With rev-vdW-DF2, we obtain for solid Hf(C17H29)(C7H7) (C17H29 has SMILES CC(C)(C)c1cc(C(C)(C)C)[c-](C(C)(C)C)c1, C7H7 has SMILES C1=CC=C[CH-]C=C1) (P21/c molecular solid, 4 f.u. in each primitive cell, hypothetical packing borrowed from the analogous zirconium compound) (remark: this method missed its lab check on differences between like compounds; this functional's sublimation energies depend on the pseudopotentials) a static energy of sublimation ΔE_sub, phonons and molecular vibrations excluded of 132.9 kJ/mol, a subl. enthalpy (298 K, ΔE_static − 2RT approximation) of 128.0 kJ/mol, an E(unrelaxed isolated molecule) − E(crystal per molecule) of 138.4 kJ/mol and a negative of the monomer deformation energy in the crystal (−E_def) of -5.5 kJ/mol. With r²SCAN+rVV10//rev-vdW-DF2, we obtain for solid Os(C8H10O)(acac)2 (C8H10O has SMILES C1=CC2CC=CC(C1)O2) (P1̄ molecular solid, 2 f.u. in each primitive cell, hypothetical packing borrowed from the analogous ruthenium compound) (remark: the same calculation in rev-vdW-DF2 missed its lab check on differences between like compounds) a static energy of sublimation ΔE_sub, phonons and molecular vibrations excluded of 155.2 kJ/mol and an enthalpy of sublimation at 298 K of 148.9 kJ/mol. Calculations on solid In(C13H30N3S)(Me)2 (C13H30N3S has SMILES CC(C)(C)N=S(C)(=NC(C)(C)C)[N-]C(C)(C)C) (molecular crystal, space group P21/c, 8 formula units per primitive cell, hypothetical packing copied from the Al analogue, an ordered model of a disordered crystal) with r²SCAN+rVV10//rev-vdW-DF2 (remark: the same calculation in rev-vdW-DF2 missed its lab check on differences between like compounds; the real compound may be bridged, and far less volatile) yield a static energy of sublimation ΔE_sub, phonons and molecular vibrations excluded of 113.8 kJ/mol and a subl. enthalpy (298 K, ΔE_static − 2RT approximation) of 108.8 kJ/mol. With rev-vdW-DF2, we obtain for the sublimation Tl4(OtBu)4(s) → Tl4(OtBu)4(g) (molecular crystal, space group P-43n, 8 formula units per primitive cell) (remark: this method missed its lab check on differences between like compounds; this functional's sublimation energies depend on the pseudopotentials) a static energy of sublimation ΔE_sub, phonons and molecular vibrations excluded of 115.2 kJ/mol, a subl. enthalpy (298 K, ΔE_static − 2RT approximation) of 110.2 kJ/mol, an E(unrelaxed isolated molecule) − E(crystal per molecule) of 122.8 kJ/mol and a negative of the monomer deformation energy in the crystal (−E_def) of -7.6 kJ/mol. With rev-vdW-DF2, we obtain for solid Pb(C12H28NP2Se2)2 (C12H28NP2Se2 has SMILES CC(C)P(=[Se])(N=P([Se-])(C(C)C)C(C)C)C(C)C) (crystal of discrete molecules packed in C2/c, 4 f.u. in the primitive cell) (remark: this method missed its lab check on differences between like compounds; this functional's sublimation energies depend on the pseudopotentials) a static energy of sublimation ΔE_sub, phonons and molecular vibrations excluded of 227.6 kJ/mol, a subl. enthalpy (298 K, ΔE_static − 2RT approximation) of 222.6 kJ/mol, an E(unrelaxed isolated molecule) − E(crystal per molecule) of 246.7 kJ/mol and a negative of the monomer deformation energy in the crystal (−E_def) of -19.2 kJ/mol. With r²SCAN-D4//rev-vdW-DF2, we obtain for solid Fe(C11H11ClSi) (C11H11ClSi has SMILES C[Si](Cl)(c1ccc[cH-]1)c1ccc[cH-]1) (molecular crystal, space group Cₛ⁴ (Cc), Z = 2 per primitive cell) (remark: the same calculation in rev-vdW-DF2 missed its lab check on differences between like compounds) a static energy of sublimation ΔE_sub, phonons and molecular vibrations excluded of 89.2 kJ/mol, an enthalpy of sublimation at 298 K of 84.3 kJ/mol and a static sublimation energy (D4 dispersion term only) of 56.1 kJ/mol. Calculations on solid Co(C12H28NSi2)2 (C12H28NSi2 has SMILES CC(C)(C)C(=C[Si](C)(C)C)[N-][Si](C)(C)C) (crystal of discrete molecules packed in C2/c, 2 f.u. in the primitive cell) with PBE0-D4//rev-vdW-DF2 (remark: the same calculation in rev-vdW-DF2 missed its lab check on differences between like compounds) yield a static energy of sublimation ΔE_sub, phonons and molecular vibrations excluded of 120.3 kJ/mol, a subl. enthalpy (298 K, ΔE_static − 2RT approximation) of 115.3 kJ/mol and a static sublimation energy (D4 dispersion term only) of 151.1 kJ/mol. With r²SCAN-D4//rev-vdW-DF2, we obtain for solid Os(C11H16)(acac)2 (C11H16 has SMILES CC1=CCC2CC1CC=C2C) (C2/c molecular solid, 4 f.u. in each primitive cell, hypothetical packing borrowed from the analogous ruthenium compound) (remark: the same calculation in rev-vdW-DF2 missed its lab check on differences between like compounds) a static energy of sublimation ΔE_sub, phonons and molecular vibrations excluded of 115.7 kJ/mol, a subl. enthalpy (298 K, ΔE_static − 2RT approximation) of 110.7 kJ/mol and a static sublimation energy (D4 dispersion term only) of 84.9 kJ/mol.